First-principles data

Formula, Symmetry, Case, Theory, Remark, Result
Mn1 O32 Zr15, "P1, no. 1", -, r²SCAN, the magnetic order is undecided, largest atomic magnetic moment 2.56 μB; saturation magnetization 0.07 T; energetic preference for ferromagnetism over the lowest-lying alternative ordering 0.0 meV per magnetic atom
B2 Ca1 Hf1 O6, "R-3, no. 148", -, r²SCAN, -, theoretical density 4.98 g cm⁻³; energy relative to competing phases -4 meV per atom; cohesive energy 6.97 eV atom⁻¹
Al6 Lu17 O36 Ta1, "P1, no. 1", -, r²SCAN, -, volume per atom 12 Å3/atom
O5 Sc2 Ti1, "Cmc21, no. 36", (110) slab, r2SCAN+U, -, E_ads(H) on an anion 0.26 eV
Co3 O4, "Fd-3m, no. 227", -, r²SCAN, -, magnetic moment 0.0 μB per atom
Nb6Ni7 mu phase, -, -, r²SCAN, -, B_0 211 GPa
O6 Si2 Zr1, "C2/c, no. 15", -, DD-r2SCANH with spin-orbit coupling, -, calculated E_gap 8.8 eV
Ca2MnO4, I41/acd, -, r2SCAN+U, -, magnetic moment 0.0 μB per atom
2H-LiNbS2, P63/mmc, -, HSE, -, calculated E_gap 1.1 eV
Hg1 Nb2 O6, "Pbcn, no. 60", -, r²SCAN, -, volume per atom 13 Å3/atom
D019 WIr3, P63/mmc, (10-13) surface, r²SCAN, -, surface energy γ 3.2 J m-2
Al2 Bi1 Sb1, "I-42d, no. 122", -, r²SCAN, -, magnetic moment 0.0 μB per atom
In2Sn3S7, P21/m, -, HSE, -, calculated smallest direct gap 1.02 eV; calculated E_gap with SO coupling 1.02 eV
Cd1 K2 O2, "Pbcn, no. 60", -, r2SCAN+rVV10, -, shear modulus G 18 GPa; E 49 GPa
Ta7 V6, "R-3m, no. 166", -, GGA-PBEsol, -, volume per atom 16 Å3/atom
Ba1 O2 Sn1, "P21/c, no. 14", -, DD-r2SCANH with spin-orbit coupling, -, calculated E_gap 2.8 eV
Fe1 O7 Sb3, "P21, no. 4", -, HSE, -, calculated E_gap 2.5 eV
Ag1 Ge1 P1 S1, "Pca21, no. 29", -, r2SCAN+rVV10, -, shear modulus G 24 GPa; E 65 GPa
HgZnSn2As4, I-4, -, r2SCAN+rVV10, -, B_0 61 GPa
Al24 Ru1 Ti7, "P4/mmm, no. 123", (100) slab, r²SCAN, -, surface energy γ 1.9 J m-2
ordered In1.5Ga0.5O3, "R-3, no. 148", Cl interstitial defect (Cl(i)), "r2SCAN, against HSE06's band edges", -, donor level below the CBM 0.83 eV; deepest defect level measured from the nearest band edge 0.83 eV
As1 Co1 Sn1, "Pmn21, no. 31", -, r2SCAN+rVV10, -, theoretical density 8.02 g cm⁻³; cohesive energy 3.93 eV atom⁻¹; density of states at the Fermi level 0.467 per eV per atom
La4 Pt3, "R-3c, no. 167", -, r²SCAN, -, magnetic moment 0.0 μB per atom
Al1 Ca48 Ge7 O64, "Fm-3m, no. 225", -, r²SCAN, -, magnetic moment 0.0 μB per atom